Computed values

We ran mBEEF on Ir₅Cr (Amm2) and found that its density of states within about 0.4 eV of the Fermi level is 0.897 states/eV per atom.
When neutral interstitial H (Hᵢ) in Cu₁₀ZrSr (Pmmm) (24 atoms/cell) is calculated with vdW-DF-cx, the density of states within about 0.4 eV of the Fermi level is 0.488 states/eV per atom.
When neutral interstitial O (Oᵢ) in La₈SiBi₅ (I4̄) (28 atoms/cell) is calculated with r2SCAN, the density of states within about 0.4 eV of the Fermi level is 0.775 states/eV per atom.
When TaMo3S4Se4 (P1) is calculated with r2SCAN+D3(BJ), the density of states within about 0.4 eV of the Fermi level is 0.279 states/eV per atom.